r2SCAN+rVV10 gives AlMe2Cl adsorbed on fluorinated β-Ga2O3(010), with 2.9 terminal F and 8.7 bridging F per nm² (undissociated, 0.73 molecules/nm²) (remark: the surface is metastable, as it has a lower form; at best metastable, as a reacted form is lower in r2SCAN+rVV10) a shortest bond from adsorbate Cl to surface Ga of 2.45 Å, a shortest bond from adsorbate C to surface Ga of 2.15 Å, a shortest bond from adsorbate Al to surface F of 1.72 Å, a largest change in Al-C bond length on adsorption of 0.142 Å, a largest change in Al-Cl bond length on adsorption of 0.105 Å and a largest change in C-H bond length on adsorption of 0.010 Å.